Crystal	Case	Functional	Remark	Result
rock salt MgO	Mg vacancy complexed with Ti incorporated on the Mg sublattice, charge +1, spin 1/2, about Cs symmetry, nucleus: O with 6 Mg at 2.08 to 2.14 Å, 2.93 Å from the atom with the most spin	r2SCAN on HSE06 geometries	HSE06, which gave the structure, may spread the hole too far; in a test radical the isotropic part was over 25% off the all-electron value	isotropic ¹⁷O hyperfine constant A$_{iso}$ -5.10 MHz; axial component of the ¹⁷O hyperfine tensor, (A∥ − A$_{iso}$)/2 -7.50 MHz
theta-Al$_2$O$_3$	interstitial H complexed with an Al vacancy, charge 0, spin 1, on the Al site with 4 O at a mean 1.77 Å, about C1 symmetry, nucleus: O with 4 Al at 1.80 to 2.03 Å, 2.64 Å from the atom with the most spin	PBEsol on HSE06 geometries	-	isotropic ¹⁷O hyperfine constant A$_{iso}$ -2.23 MHz; axial component of the ¹⁷O hyperfine tensor, (A∥ − A$_{iso}$)/2 -3.81 MHz; ¹⁷O nuclear quadrupole coupling e²Qq/h -0.88 MHz; spin density integrated over the atom's Voronoi cell 0.044 electrons